First-principles data

O vacancy in the near-interface region of SiO2 on strained Si0.5Ge0.5(001) (matched to Si), 0.9 Å into the Si0.5Ge0.5 from interface 1, total charge 0, reaction: among the atoms of Si-Si + NH3, a step that breaks N-H and forms Si-H by r2SCAN+rVV10 + transition-state theory with a kT/h prefactor (remark: one path at one site in one model; a more direct path may be much lower; not checked against measurements) -> log10 of the ZPE-corrected forward rate constant in s⁻¹ at 125 °C 9.9, log10 of the ZPE-corrected forward rate constant in s⁻¹ at 400 °C 11.4, decadic logarithm of the ZPVE-corrected rate constant of the reverse reaction in s⁻¹ at 125 °C 3.0, decadic logarithm of the ZPVE-corrected rate constant of the reverse reaction in s⁻¹ at 400 °C 7.3
missing O atom near the interface of SiO2 with 4H-SiC(11-20), 3.2 Å into the amorphous SiO2 from interface 1, total charge 0, reaction: Si-Si + H2 → Si-H + H-Si by HISS + transition-state theory with a kT/h prefactor (remark: one path at one site in one model; may include a change elsewhere in the stack; not checked against measurements) -> log10 of the ZPE-corrected forward rate constant in s⁻¹ at 125 °C -23.0, log10 of the ZPE-corrected forward rate constant in s⁻¹ at 400 °C -8.1, decadic logarithm of the ZPVE-corrected rate constant of the reverse reaction in s⁻¹ at 125 °C -25.6, decadic logarithm of the ZPVE-corrected rate constant of the reverse reaction in s⁻¹ at 400 °C -9.7
a regular Ge-Ge bond near the interface of GeO2 on Ge(001) (model 2), 0.0 Å into the Ge from interface 1, total charge 0, reaction: Ge-Ge + HF → Ge-F + H-Ge by HISS + transition-state theory with a kT/h prefactor (remark: one path at one site in one model; may include a change elsewhere in the stack; not checked against measurements) -> log10 of the ZPE-corrected forward rate constant in s⁻¹ at 125 °C -11.4, log10 of the ZPE-corrected forward rate constant in s⁻¹ at 400 °C -1.3
normal Al-O bond in the near-interface region of Al2O3 on In0.5Ga0.5As(110), 1.8 Å into the amorphous Al2O3 from interface 1, the upper (110) face of In0.5Ga0.5As against Al2O3, total charge 0, reaction: Al-O + H2 → Al-H + H-O by r2SCAN + transition-state theory with a kT/h prefactor (remark: one path at one site in one model; may include a change elsewhere in the stack; not checked against measurements) -> log10 of the ZPE-corrected forward rate constant in s⁻¹ at 125 °C 2.3, log10 of the ZPE-corrected forward rate constant in s⁻¹ at 400 °C 6.9
SiO2 on Si0.75Ge0.25(001) coherently strained to Si, Si dangling bond (backed by two Si and one Ge, a model of the Pb1 centre) near the interface, 1.0 Å into the Si0.75Ge0.25 from interface 1, total charge 0, reaction: Si-F + H2O → Si-OH + HF by HISS + transition-state theory with a kT/h prefactor (remark: one path at one site in one model; a higher saddle may be missing; not checked against measurements) -> log10 of the ZPE-corrected forward rate constant in s⁻¹ at 125 °C -5.4, log10 of the ZPE-corrected forward rate constant in s⁻¹ at 400 °C 2.3, decadic logarithm of the ZPVE-corrected rate constant of the reverse reaction in s⁻¹ at 125 °C -0.5, decadic logarithm of the ZPVE-corrected rate constant of the reverse reaction in s⁻¹ at 400 °C 5.2
(Si2Ga)≡N• dangling bond near the Si3N4/polar Al0.25Ga0.75N interfaces, 1.4 Å into the amorphous Si3N4 from interface 1, the metal face, (0001), of Al0.25Ga0.75N against Si3N4, total charge 0, reaction: N-H + H′2 → N-H′ + HH′ by r2SCAN+rVV10 + transition-state theory with a kT/h prefactor (remark: one path at one site in one model; more than one step, with one saddle converged; not checked against measurements) -> log10 of the ZPE-corrected forward rate constant in s⁻¹ at 125 °C -6.4, log10 of the ZPE-corrected forward rate constant in s⁻¹ at 400 °C 1.7, decadic logarithm of the ZPVE-corrected rate constant of the reverse reaction in s⁻¹ at 125 °C -6.4, decadic logarithm of the ZPVE-corrected rate constant of the reverse reaction in s⁻¹ at 400 °C 1.7
O3≡Si• dangling bond near the SiO2/Si(110) interface, 4.3 Å into the amorphous SiO2 from interface 2, total charge 0, reaction: Si-H + HCl → Si-Cl + H2 by RPBE + transition-state theory with a kT/h prefactor (remark: one path at one site in one model; the reactants have a lower arrangement; not checked against measurements) -> log10 of the ZPE-corrected forward rate constant in s⁻¹ at 125 °C 2.6, log10 of the ZPE-corrected forward rate constant in s⁻¹ at 400 °C 7.1
near-interface Ga dangling bond with three N back-bonds at SiO2 on both polar faces of Al0.25Ga0.75N, 0.6 Å into the Al0.25Ga0.75N from interface 1, the metal face, (0001), of Al0.25Ga0.75N against SiO2, total charge 0, reaction: among the atoms of Ga-H + H2O, a step that breaks Ga-H and O-H and forms Ga-O and H-H by HSE06 + transition-state theory with a kT/h prefactor (remark: one path at one site in one model; a more direct path may be much lower; not checked against measurements) -> log10 of the ZPE-corrected forward rate constant in s⁻¹ at 125 °C -0.8, log10 of the ZPE-corrected forward rate constant in s⁻¹ at 400 °C 5.0
V_O defect in the interface region of HfO2 on Si(001), 2.7 Å into the amorphous HfO2 from interface 1, the upper (001) face of Si against HfO2, total charge +1, reaction: H in the O vacancy → the vacancy + H on a nearby anion by HISS + transition-state theory with a kT/h prefactor (remark: one path at one site in one model; not checked against measurements) -> log10 of the ZPE-corrected forward rate constant in s⁻¹ at 125 °C -23.0, log10 of the ZPE-corrected forward rate constant in s⁻¹ at 400 °C -8.1, decadic logarithm of the ZPVE-corrected rate constant of the reverse reaction in s⁻¹ at 125 °C 1.4, decadic logarithm of the ZPVE-corrected rate constant of the reverse reaction in s⁻¹ at 400 °C 6.3
nitrogen vacancy (V_N) in the vicinity of the Al2SiO5/GaN(0001) interface, 0.8 Å into the GaN from interface 2, the N face, (000-1), of GaN against Al2SiO5, total charge +1, reaction: among the atoms of the N vacancy + H2, a step that breaks Ga-H and Si-H and forms Ga-H and Si-H by HISS + transition-state theory with a kT/h prefactor (remark: one path at one site in one model; a more direct path may be much lower; not checked against measurements) -> log10 of the ZPE-corrected forward rate constant in s⁻¹ at 125 °C -1.3, log10 of the ZPE-corrected forward rate constant in s⁻¹ at 400 °C 4.7, decadic logarithm of the ZPVE-corrected rate constant of the reverse reaction in s⁻¹ at 125 °C -1.3, decadic logarithm of the ZPVE-corrected rate constant of the reverse reaction in s⁻¹ at 400 °C 4.7